Computed values

O vacancy near the SiO2/4H-SiC interface on the polar basal-plane faces, 3.5 Å into the amorphous SiO2 from interface 1, the Si face, (0001), of 4H-SiC against SiO2, total charge +1, reaction: Si-H-Si → Si-Si + H on a nearby anion by r²SCAN (remark: one path at one site in one model; the products have a lower arrangement; not checked against measurements) -> reverse barrier 1.51 eV, EFS − EIS 1.02 eV
adsorbate-free β-Si3N4(10-10), etch step HCl(g) → Cl (on 1 Si) + H (on 1 N) (HCl splitting its H-Cl bond, starting over Si and N), 1.32 nm² supercell by r²SCAN+rVV10 (remark: not checked against measurements; a barrierless path may exist) -> reverse barrier 3.67 eV
hydroxylated monoclinic ZrO2(001) with 7.5×10¹⁴ cm⁻² bridging OH groups, reaction O-H* + HfCl4 → O-HfCl3* + HCl (first ligand exchange), surface cell area 1.07 nm² by ωB97M-V//r²SCAN+rVV10 (remark: r2SCAN+rVV10 missed its lab check on barriers; a higher saddle may lie on the way; a lower path may exist; the saddle covers only a later part of the step; the saddle covers only part of the step) -> activation energy of the reverse reaction starting from the adsorbed products 0.66 eV
adsorbate-free Si0.5Ge0.5(100)-p(2×2) (buckled dimers), etch step (*Ge)2(*SiCl)GeCl → (*Ge)2GeCl2 + *Si (Cl moving from its neighbour; once the site has reacted with 1 Cl2), 1.22 nm² supercell by r²SCAN+rVV10 (remark: this method missed its lab check on barriers; one random arrangement of the alloy; other bonds change too; the product isn't quite the equation's) -> reverse barrier 1.70 eV
α-cristobalite SiO2(101) with 4.9 single silanols per nm², reaction O-SiH2(NHtBu)* + iPrOH → O-SiH2(OiPr)* + tBuNH2 (co-reactant's ligand exchange; following O-H* + SiH2(NHtBu)2 → O-SiH2(NHtBu)* + tBuNH2; the grafted Si is bonded to one O of the surface), 1.63 nm² cell by r²SCAN+rVV10 (remark: this method missed its lab check on barriers; a higher saddle may lie on the way; the by-product is still bonded) -> Ea,rev (from adsorbed products) 0.16 eV
adsorbate-free Ge(100)-p(2×2) with tilted Ge–Ge dimers, etch step COF2(g) → COF (on 1 Ge) + F (on 1 Ge) (COF2 breaking its C-F bond), 1.28 nm² supercell by rev-vdW-DF2//r²SCAN+rVV10 (remark: not checked against measurements; the path starts from an adduct; the saddle covers only a later part of the step; the saddle covers only part of the step) -> reverse barrier 1.47 eV
Si0.75Ge0.25(001)/SiO2 interface with Si0.75Ge0.25 pseudomorphically strained to Si, Si dangling bond (backed by two Si and one Ge, a centre of the Pb family) near the interface, 0.9 Å into the Si0.75Ge0.25 from interface 1, total charge -1, reaction: Si-H → bare Si + H in a nearby bond by HISS (remark: one path at one site in one model; the bonds that change differ from those named; the products have a lower arrangement; the same calculation in HSE06 missed its lab check) -> reverse barrier 0.04 eV
Ga3≡N• dangling bond near the SiO2/polar GaN interfaces, 0.9 Å into the GaN from interface 2, the N face, (000-1), of GaN against SiO2, total charge 0, reaction: N-H → bare N + H on a nearby anion by RPBE (remark: one path at one site in one model; the products have a lower arrangement; not checked against measurements) -> reverse barrier 0.11 eV, EFS − EIS 0.91 eV
unpassivated Si(100) with a p(2×2) buckled-dimer reconstruction, reaction SiH(NMe2)3 → SiH(NMe2)2* + NMe2* (dissociative adsorption), 1.18 nm² surface cell by r²SCAN+rVV10 (remark: this method missed its lab check on barriers; other bonds change too) -> reverse barrier 1.29 eV
hydroxylated wz-ZnO ((10-10)) with surface densities of 3.0 terminal OH, 3.0 bridging OH and 3.0 H2O per nm², reaction O-H* + SiH3(NiPr2) → O-SiH3* + HNiPr2 (first ligand exchange), surface cell area 1.34 nm² by r²SCAN+rVV10 (remark: this method missed its lab check on barriers; a higher saddle may lie on the way; a lower path may exist; the saddle covers only a later part of the step; the saddle covers only part of the step; the saddle may be that of another motion) -> reverse activation barrier with an intermediate as starting state 0.52 eV
4H-SiC(0001), with one H on each top Si atom, etch step (*C)SiF3 + HF(g) → *CH + SiF4(g) (HF breaking the last Si-C back bond; once the site has reacted with 2 HF), 0.98 nm² cell by RPBE//r²SCAN+rVV10 (remark: r2SCAN+rVV10 missed its lab check on barriers; a higher saddle may lie on the way; may include the relief of strain in an etched pit; on the hexagonally stacked one of this polytype's two terraces; other bonds change too; the saddle covers only a later part of the step; the saddle covers only part of the step) -> reverse barrier height measured from the adsorbed product state 4.59 eV